Compound; System; Theory; Remark; Result
β-AlInxGa1−xO3 (x = 0.25)/β-(AlxGa1−x)2O3 (x = 0.25) heterojunction, coherently strained to (010)-oriented β-Ga2O3; -; a dielectric-dependent hybrid + spin-orbit coupling; this method failed a lab check: barrier for holes; VBM of the first layer relative to the second layer -0.142 eV
AlGaAs2 (001) [zincblende (100)] on top of ZnSnP2 (100), coincidence cell 2; -; r2SCAN+rVV10 with HSE06 band edges; not checked against measurements; "VBM of the film relative to the substrate 0.09 eV; CBM of the film relative to the substrate 0.12 eV"
I-42d ZnGeAs2(110) on P-4m2 Ga2AsP(112) [zincblende (110)], fit 2; -; DFT-HSE06; not checked against measurements; "VBM of the film relative to the substrate 0.28 eV; CBM of the film relative to the substrate -0.44 eV"
interface between α-FeSi2 and Si (100), with segregated Sn; -; r2SCAN with HSE06 band edges; this method failed its lab check; "n-type SBH 0.70 eV; p-type SBH 0.42 eV"
interface between Ca2N and 3C-SiC (100); -; DFT-r2SCAN; -; interfacial energy γ 0.28 J/m^2
cubic C (110) with a Ra (110) overlayer; -; r2SCAN+rVV10 with HSE06 band edges; this method failed a lab check: a barrier's change between two metals on one substrate; "n-type SBH 3.82 eV; p-type SBH 1.48 eV"
interface between V3Pd and ZnO (0001); -; r2SCAN with HSE06 band edges; this method failed its lab check; "n-type SBH -0.84 eV; p-type SBH 3.34 eV"
Ni2In3 (10-10)/Ca5P3O12F (11-20) interface; -; r2SCAN+rVV10; this method failed a lab check: work of separation; work of separation 0.75 J/m^2
Fm-3m Cu(100) on I-43m Li3NbO4(100); -; r2SCAN+rVV10; -; "shortest nearest-neighbour distance across the interface 2.17 angstrom; interface dipole potential 1.35 eV"
W2C (101)/CaZn2As2 (0001) interface; -; r2SCAN+rVV10; -; "shortest nearest-neighbour distance across the interface 2.20 angstrom; interface dipole potential 0.07 eV"
interface between LaPt5 and AlGaN2 (0001); -; r2SCAN with HSE06 band edges; this method failed its lab check; "n-type SBH 2.10 eV; p-type SBH 2.08 eV"
Fm-3m TiC(100) on P63mc GaN(10-10); -; r2SCAN+rVV10; this method failed a lab check: work of separation; work of separation 1.55 J/m^2
interface between Ir2Si and Si (110), with segregated Hf; -; r2SCAN with HSE06 band edges; this method failed its lab check; "n-type SBH 0.77 eV; p-type SBH 0.35 eV"
MoSi2N4/HfSe3 bilayer; -; HSE06 with r2SCAN's spin-orbit shift; -; "theoretical E_g(bottom layer) 1.053 eV; theoretical E_g(top layer) 2.396 eV"
Aea2 Si2CN4(100) on Fm-3m Au(111); -; r2SCAN+rVV10; "an idealized interface; this method failed its lab check"; "high-frequency (clamped-ion) inverse interface capacitance -3.0 m²/F; clamped-ion equivalent oxide thickness change ΔEOT -1.0 angstrom"
CuZn (110) on NiSi2 (111) (fluorite structure); -; r2SCAN+rVV10; -; "work of separation 2.30 J/m^2; adhesion energy W_ad (capped at twice the metal's surface energy) 2.30 J/m^2; wetting angle 65 deg; film–substrate separation 1.87 angstrom"
interface between VNi2Ga and Si (110); -; DFT-r2SCAN; -; interfacial energy γ 0.28 J/m^2
K in Cu at 500 K; -; DFT-r2SCAN; -; "Gibbs energy of GB segregation -1.820 eV; minimum segregation energy -1.989 eV; excess volume per solute atom 16.699 Å3"
BiScO3/PbHfO3 heterojunction, coherently strained to (001)-oriented PbHfO3; -; a dielectric-dependent hybrid + spin-orbit coupling; this method failed a lab check: barrier for electrons; CBM of the second layer relative to the first layer 0.241 eV
TiSi2 (001) (Cmcm)/Si3Ge (210) [diamond structure (310)] interface; -; r2SCAN+rVV10; this method failed a lab check: work of separation; work of separation 1.85 J/m^2
Ge in place of Si at the interface of TiN(001) on Si(001); 0.67×10¹⁴ per cm²; DFT-r2SCAN; "an idealized interface; this method failed its lab check"; "segregation energy from bulk Si -0.16 eV; Schottky barrier height change for electrons relative to the clean interface 0.00 eV"
RuSi (110)/cubic C (111) interface; -; r2SCAN+rVV10; -; shortest nearest-neighbour distance across the interface 1.84 angstrom
MoTeS/SnSe2 bilayer; -; HSE06 with r2SCAN's spin-orbit shift; -; "theoretical E_g(bottom layer) 1.452 eV; theoretical E_g(top layer) 1.490 eV"
hexagonal Co (10-10)/BiS2 (10-1) interface; -; r2SCAN+rVV10; this method failed a lab check: work of separation; work of separation 2.34 J/m^2